r2SCAN+rVV10 predicts that SiS [Cmc2$_1$, No. 36] has a magnetization M of 0.00 μ_B/atom.
HSE gives Zn$_2$GeSiAs$_4$ [I$\bar{4}$, No. 82] a magnetization M of 0.00 μ_B/atom.